{"formula": "Ag₃Au₃O₄", "sg": "R3̄m", "xc": "SCAN+rVV10", "electronic density of states near the Fermi level (within about 0.4 eV) [states/eV per atom]": 0.463, "formation energy referenced to the R3̄m phases of Au₃O₂ and Ag₃O₂ [meV atom⁻¹]": -3.180}
{"formula": "Al7NP3As3", "sg": "R3m", "xc": "DFT-r2SCAN", "effective mass of electrons [mₑ]": 0.26}
{"formula": "In₂AlP₂As", "sg": "I4̄m2", "case": "at 1 GPa", "xc": "DFT-HSE06", "computed band-gap energy [eV]": 1.82}
{"formula": "K₂SbO₃F", "sg": "I4mm", "xc": "DFT-PBEsol", "stiffness matrix element C13 [GPa]": 31.73, "stiffness matrix element C33 [GPa]": 94.88, "stiffness matrix element C44 [GPa]": 19.24, "Poisson's ratio νH in the Hill approximation": 0.270, "vL (polycrystal) [km/s]": 5.356, "shear sound speed (polycrystalline) [km/s]": 3.009}
{"formula": "RuCo₂Ga₃", "sg": "P4/mmm", "xc": "DFT-PBEsol", "calculated density [g/cc]": 9.766, "nearest-neighbor distance averaged over all atoms [angstrom]": 2.494, "a [angstrom]": 2.905, "c-axis length [angstrom]": 8.625, "average of the 8 shortest interatomic distances from the Ru site [angstrom]": 2.557}
{"formula": "Sc₃NiGa₂Al₃", "sg": "P6̄2m", "xc": "DFT-HSE06", "electronic density of states near the Fermi level (within about 0.2 eV) [states/eV per atom]": 0.221}
{"formula": "Cu₂SnTe₃", "sg": "Imm2", "case": "+2% biaxial strain in the (010) plane", "xc": "DFT-PBEsol", "electronic density of states near the Fermi level (within about 0.2 eV) [states/eV per atom]": 0.168, "E(ε) − E(0) [meV atom⁻¹]": 6.604, "direction-averaged in-plane stress σip (positive for tension) [GPa]": 1.836}
{"formula": "Pb2GaNbO6", "sg": "P4/mmm", "xc": "DFT-r2SCAN", "formation enthalpy [eV per atom]": -2.05}